Simulation summary

interstitial H near the interface of a-SiO2 on a-InGaZnO4 (interface model 2), 0.4 Å deep in the amorphous SiO2 measured from interface #2, number of bonds: 1 to O for charge +1 e, 1 to Zn for charge -1 e by HSE (remark: one site in one model; the H stays a proton, with its electrons on the stack's own atoms; this method missed its lab check) → isotropic Zn-67 hyperfine coupling of the atom with the most spin (charge state 0) 903.1 MHz
an O vacancy near the interface of amorphous Al2O3 on amorphous InGa3Zn2O8, 6.5 Å into the amorphous InGa3Zn2O8 from interface 2, at a site bonded to 1 Ga + 2 In + 1 Zn by HSE (remark: one site in one model; this method missed its lab check) → isotropic Zn-67 hyperfine coupling of the atom with the most spin (charge state +1) 397.0 MHz
V_O defect in the interface region of a-HfO2 on a-InGa3Zn2O8, 0.9 Å deep in the a-HfO2 layer measured from interface 2, bonded to 2 Hf and 1 Zn by HSE (remark: one site in one model; this method missed its lab check) → isotropic Zn-67 hyperfine coupling of the atom with the most spin (charge state +1) 502.3 MHz
defect complex V_O + 2 H near the heterointerface of an amorphous Al2O3 film on amorphous InGaZnO4, 1.6 Å into the a-InGaZnO4 from interface 2 by HSE (remark: one site in one model; the passivant doesn't stay bonded at the defect; this method missed its lab check) → isotropic Zn-67 hyperfine coupling of the atom with the most spin (charge state +1) 554.1 MHz
V_O defect in the interface region of a-Al2O3 on a-InGaZn4O7, mixed Al/Ga/Zn coordination (1/1/2), 0.2 Å inside a-Al2O3 from interface 1 by HSE (remark: one site in one model; this method missed its lab check) → isotropic Zn-67 hyperfine coupling of the atom with the most spin (charge state +1) 289.6 MHz